PBEsol run on KRhSe2 (space group R-3m) finished: energy of formation = -0.7 eV/atom
HSE06+D3(BJ) run on Zr3S3Se2Te (space group P3m1), -1.6% biaxial strain in the (0001) plane finished: volume = 23 Å³/atom
HSE06 run on Ta₃Ge₂Si₄ (space group C222) finished: calculated band gap = 0.0 eV
GW (G0W0 from HSE06) run on AlGa₂P₂As (space group Imm2) finished: calculated smallest direct gap = 2.634 eV
r2SCAN run on ZnPSe (space group Pmn2₁) finished: electron-phonon coupling constant λ = 0.833, electrons' mean free path at 300 K = 3.894 nm
PBEsol run on In3Ga3Sb2As4 (space group Cm) finished: energy of formation = -0.2 eV/atom
HSE06 run on VCsCl₆ (space group C2/m) (remark: doubtful) finished: hole mass (harmonic mean over directions) = 3.068 m_e
r2SCAN run on Mo₄ZrSc (space group F4̄3m) finished: electron-phonon coupling constant λ = 0.411, electrons' mean free path at 300 K = 5.996 nm
MACE-MPA-0 (machine-learned potential) run on NiMgO₂ (space group I4₁/amd), +2% biaxial strain in (001), no Poisson relaxation (remark: not the ground state; without LO-TO splitting) finished: top optical phonon = 422 cm-1
PBEsol+DMFT run on PtPdF₆ (space group R3̄), -0.5% [0001] uniaxial strain finished: largest lasting moment of a d shell in the paramagnet = 1.766 μB, largest instantaneous moment of a d shell = 1.834 μB
vdW-DF3-opt1 run on InTaO4 (space group P21/c) finished: calculated band gap = 3.5 eV
r2SCAN run on HgCd₄SeTe₄ (space group I4̄m2) finished: mean electron mass = 0.06 m_e
PET-OMAD-S (machine-learned potential) run on WS (space group P6̄m2) finished: energy of formation = 0.0 eV/atom
LDA run on HgCu₂GeTe₃Se (space group Cm) (remark: doubtful: it includes the strain energy of another functional's geometry) finished: energy of formation = -0.1 eV/atom
r2SCAN run on AlAuZr (space group F4̄3m), +2% biaxial strain in (001), no Poisson relaxation finished: energy relative to the unstrained cell = 14.19 meV/atom, mean in-plane stress, positive in tension = 5.234 GPa
PBEsol run on ZnCd₃Te₄ (space group Amm2), +3% [100] uniaxial strain finished: volume = 33 Å³/atom
PBEsol run on Nb₂Ta₂CN₃ (space group Pmm2) finished: bulk modulus = 335 GPa
SevenNet-0 (machine-learned potential) run on ZrBa₆O₈ (space group Fm3̄m) finished: energy of formation = -2.8 eV/atom
PET-MAD-S 1.6+D3(BJ) (machine-learned potential) run on InAl3P4 (space group Amm2) finished: mean lattice thermal conductivity at 300 K = 36.18 W/(m K), mean lattice thermal conductivity at 300 K with a single isotope of each element = 36.26 W/(m K)
PBEsol run on HgPbNa₂Cl₆ (space group R3) finished: bulk modulus = 27 GPa
HSE06 run on Hf2TaVC4 (space group I4/mmm), on the lattice of Hf2TaNbC4 finished: density of states within about 0.2 eV of the Fermi level = 0.327 states/eV per atom
PBEsol run on FeZn5 (space group R32) (remark: not the ground state) finished: density of states within about 0.2 eV of the Fermi level = 0.713 states/eV per atom, spin polarisation near the Fermi level = -57.65 %, largest spin moment on one atom = 1.478 μB
rev-vdW-DF2 run on CaOCl (space group C2/m) (remark: without LO-TO splitting) finished: top optical phonon = 858 cm-1
PBEsol run on 1T-PdSe₂, strained +2.25% in shear between [0001] and [11̄00] finished: calculated band gap = 0.0 eV; vs lab value: unstrained PdSe2 (distorted pyrite-type orthorhombic, Pbca): band gap = 0.4 eV